When a self-supporting film (orientation (110), thickness 1.06 nm) of cubic Ir-Al compound IrAl (Pm-3m, cubic) (slab of 5 atomic layers, ordered O adlayer (7.9 atoms/nm²) on the top surface, 300 K, transport along [001]) is calculated with PBEsol + non-self-consistent spin-orbit coupling on rescaled r²SCAN geometries (remark: not checked against measurements), the conductance per unit width in the ballistic limit is 9.94 G₀/nm, the Sharvin conductance per unit cross section G_Sh/A is 0.728 ×10¹⁵ S/m², the conductance per unit cross section relative to bulk in the ballistic limit is 2.23, the conductivity relative to bulk at the same constant relaxation time is 2.29 and the ballistic conductance normalized to the clean-film value in the same crystallographic direction is 0.977.
We ran DFT-r2SCAN on a free-standing 0.76 nm thick (100) film of Rh (Fm-3m) (4 atomic layers, with 6.9 F atoms/nm² adsorbed in an ordered layer on the top face, 300 K, current along [011]) (remark: not checked against measurements; magnetic here, unlike the bulk, perhaps spuriously; functionals differ widely on its moments) and found that its conductance per unit width in the ballistic limit is 12.8 G₀/nm, its Sharvin conductance per unit cross section G_Sh/A is 1.31 ×10¹⁵ S/m², its conductance per unit cross section relative to bulk in the ballistic limit is 0.565, its conductivity relative to bulk at the same constant relaxation time is 0.361, its relative contribution of the majority spin channel to the total ballistic conductance is 44 % and its ballistic conductance normalized to the clean-film value in the same crystallographic direction is 0.754.
When a self-supporting film (orientation (111), thickness 0.54 nm) of cubic rhodium silicide (RhSi) (P213, cubic) (8 atomic layers thick, inequivalent surfaces, Rh termination on top, cleaved 0.81 Å above the next Si plane, current in the [10-1] direction at 300 K) is calculated with DFT-r2SCAN (remark: not checked against measurements), the conductance per unit width in the ballistic limit is 2.55 G₀/nm, the Sharvin conductance per unit cross section G_Sh/A is 0.365 ×10¹⁵ S/m², the conductance per unit cross section relative to bulk in the ballistic limit is 3.72 and the conductivity relative to bulk at the same constant relaxation time is 2.36.
We ran DFT-r2SCAN on a free-standing 1.15 nm thick (111) film of Nb (Im-3m) (12 atomic layers, 300 K, current along [1-21]) (remark: not checked against measurements; magnetic here, unlike the bulk, perhaps spuriously; functionals differ widely on its moments) and found that its ballistic conductance per unit width for a Fermi level shift of -0.2 eV is 10.6 G₀/nm, its ballistic conductance per unit width for a Fermi level shift of -0.1 eV is 5.86 G₀/nm, its ballistic conductance per unit width for a Fermi level shift of +0.1 eV is 6.08 G₀/nm and its ballistic conductance per unit width for a Fermi level shift of +0.2 eV is 6.86 G₀/nm.